Simulation summary

1. Pb2ZrTiO6 [R3m], Ni on the Zr site: r²SCAN (remark: this charge state isn't settled) on-site magnetic moment of Ni in the -2 charge state, integrated over the PAW sphere 1.64 Bohr magnetons